First-principles data

Measurements on CuCl (zincblende, F-43m) find a Poisson's ratio of 0.396 (Hill average from single-crystal stiffnesses, ultrasonic pulse), a longitudinal speed of sound of 3.512 km/s (Hill average from single-crystal stiffnesses, ultrasonic pulse) and a transverse speed of sound of 1.456 km/s (Hill average from single-crystal stiffnesses, ultrasonic pulse). With PBEsol, we obtain for wurtzite copper(I) chloride a second-order elastic constant C13 of 53.38 GPa, a second-order elastic constant C33 of 94.52 GPa, a second-order elastic constant C44 of 10.09 GPa, an isotropic Poisson ratio (VRH) of 0.417, a longitudinal wave speed cL in a polycrystal of 4.149 km s⁻¹ and a S-wave velocity of the polycrystalline material of 1.564 km s⁻¹.
With PBEsol, we obtain for NiRuWTi (#216) (remark: without LO-TO splitting) a highest optical phonon frequency at Γ of 220 cm⁻¹.